DFT results

Crystal	Space group	System	Functional	Remark	Result
4H-carborundum	-	Hᵢ-Oᵢ complex, total magnetic moment 1 μB for q = 0 and 0 μB for q = -1, metastable configuration at q = -1	HSE06 hybrid DFT	one charge is never the lowest (negative U); one charge would lose its carrier to a band; such values missed their lab check	Franck–Condon energy EFC in final charge state 0, from the ground-state geometry of initial charge state -1 0.70 eV; Huang–Rhys factor in charge state 0, starting from the geometry of charge state -1 20; effective phonon energy at charge 0, 0/-1 configuration coordinate 33 meV; effective phonon energy at charge -1, 0/-1 configuration coordinate 39 meV; spectral width of the emission at T = 0 K (h⁺ capture, initial q = -1) 0.43 eV
hexagonal lanthanum(III) oxide	P3̄m1	Sb_La, total magnetic moment 0 μB for q = +2 and 1 μB for q = +1, metastable configuration at q = +1	DD-r2SCAN	one charge is never the lowest (negative U); such values missed their lab check	Franck–Condon energy EFC in final charge state +2, from the ground-state geometry of initial charge state +1 2.64 eV; Franck–Condon energy EFC in final charge state +1, from the ground-state geometry of initial charge state +2 1.73 eV
hafnium zirconate	Pc	Sb_Hf, total magnetic moment 1 μB for q = -2 and 0 μB for q = -3, metastable configuration at q = -3	r2SCAN meta-GGA	one charge is never the lowest (negative U); the same atoms are lower as another defect; such values missed their lab check	Franck–Condon energy EFC in final charge state -2, from the ground-state geometry of initial charge state -3 1.13 eV; Huang–Rhys factor in charge state -2, starting from the geometry of charge state -3 39; effective phonon energy at charge -2, -2/-3 configuration coordinate 24 meV; effective phonon energy at charge -3, -2/-3 configuration coordinate 21 meV
diamond cubic Si	Fd-3m	Ni on Si's site	r2SCAN with HSE06 band edges	unreliable, as a larger cell changes the relaxation energy greatly; this method missed its lab check on levels	reorganization energy for hole capture by the q = -1 defect 0.14 eV
wurtzite AlN	P63mc	C on Al's site, net spin 1 μB at charge -2 and 0 μB at charge -3, in a metastable form at charge -3	r2SCAN meta-GGA	it has rearranged away from the named sites; one charge is never the lowest (negative U); such values missed their lab check	Franck–Condon energy EFC in final charge state -2, from the ground-state geometry of initial charge state -3 1.24 eV; Franck–Condon energy EFC in final charge state -3, from the ground-state geometry of initial charge state -2 1.78 eV
monoclinic ZrO2	P21/c	interstitial N, net spin 1 μB at charge +4 and 0 μB at charge +3, in a metastable form at charge +3	HISS	one charge is never the lowest (negative U); such values missed their lab check	Franck–Condon energy EFC in final charge state +4, from the ground-state geometry of initial charge state +3 1.78 eV; Huang–Rhys factor in charge state +4, starting from the geometry of charge state +3 34; effective phonon energy at charge +4, +4/+3 configuration coordinate 50 meV; Franck–Condon energy EFC in final charge state +3, from the ground-state geometry of initial charge state +4 1.98 eV; Huang–Rhys factor in charge state +3, starting from the geometry of charge state +4 33; effective phonon energy at charge +3, +4/+3 configuration coordinate 57 meV
monoclinic hafnium dioxide	P2₁/c	Ba_Hf-Ta_Hf complex, total spin moment of 1 μB in the +2 charge state and 0 μB in the +1 charge state	HSE06 hybrid DFT	from an extrapolated curve; such values missed their lab check	Franck–Condon energy EFC in final charge state +2, from the ground-state geometry of initial charge state +1 1.06 eV; Huang–Rhys factor in charge state +2, starting from the geometry of charge state +1 34
sapphire (aluminium oxide)	-	Ptᵢ, total spin moment of 1 μB in the +3 charge state and 0 μB in the +2 charge state	r2SCAN meta-GGA	the same atoms are lower as another defect; a lower electronic state was found; such values missed their lab check	Franck–Condon energy EFC in final charge state +3, from the ground-state geometry of initial charge state +2 1.49 eV; Huang–Rhys factor in charge state +3, starting from the geometry of charge state +2 29; effective phonon energy at charge +3, +3/+2 configuration coordinate 44 meV; Franck–Condon energy EFC in final charge state +2, from the ground-state geometry of initial charge state +3 1.62 eV; Huang–Rhys factor in charge state +2, starting from the geometry of charge state +3 31; effective phonon energy at charge +2, +3/+2 configuration coordinate 45 meV